Calculated properties

Within DFT-PBEsol, the Sr-Mn-Al compound SrMnAl$_{3}$ (Pm$\bar{3}$m) is found to have a Poisson's ratio (Voigt–Reuss–Hill average) of 0.257, a polycrystalline longitudinal elastic wave velocity v$_{l}$ of 5.979 km/s, a speed of sound (shear waves, polycrystal) of 3.418 km/s and a Debye temperature Θ$_{D}$ from the average sound velocity of 417.0 K.

Ga2TeS (P3m1) (P3m1 order with 33% unlike pairs) was studied in HSE06+D3, where its cell volume per atom equals 26.3 Å³ per atom.